Simulation summary

Mo2Se3S [No. 187], temp. 600 K by r2SCAN+rVV10 => lattice thermal conductivity 20 W/(m K), isotopically pure lattice thermal conductivity 21 W/(m K), lattice thermal conductivity in 100 nm grains 11 W/(m K), lattice thermal diffusivity 9.9 mm²/s, isochoric heat capacity 2.02 MJ/(m³ K), heat capacity weighted anharmonic linewidth percent of frequency 0.60
InGa7O12 [P-1], at 600 K by DFT (r2SCAN) => lattice thermal conductivity (a) 4.8 W/(m K), lattice thermal conductivity (b) 5.2 W/(m K), lattice thermal conductivity (c) 6.0 W/(m K)